At the r2SCAN level, an In atom (bonded to 5 O and 1 H; to 6 O without the defect; 2.15 Å from the defect) at an O vacancy holding one H (charge -1; as H on metal; the missing O was bonded to 3 In and 1 Zn; nearest metals Zn at 1.7 Å, In at 2.0 Å, In at 2.3 Å, In at 2.3 Å and Zn at 3.0 Å) in amorphous InGaZnO4 (remark: not checked against measurements; a learned potential made the glass; it may ionize in a larger cell; metals trap two of the electrons, and in HSE06 such forms are almost never as stable as charge +1; without the cell's charged background, about 0.2 eV higher per unit of positive charge; with the core hole its sign may differ) shows an initial-state chemical shift of the In 1s binding energy from its mean in the defect-free film of 0.24 eV and an initial-state contribution to the In 1s binding energy shift, referenced to the same atom with no defect present of 0.21 eV.